Simulation summary

[rev-vdW-DF2] adsorbed AlHCl₂ on Al/Ru-terminated RuAl(110) (remark: some starts fell apart, so it may be short-lived): shortest interfacial Al–Ru bond, adsorbate Al to surface Ru = 2.42 angstrom, shortest Al-Al bond length at the adsorbate/surface interface = 2.76 angstrom, shortest interfacial Cl–Ru bond, adsorbate Cl to surface Ru = 2.60 angstrom, shortest interfacial H–Ru bond, adsorbate H to surface Ru = 1.69 angstrom, maximum Al-Cl bond length within the adsorbate = 2.22 angstrom, d_Al–H of the adsorbed species = 1.91 angstrom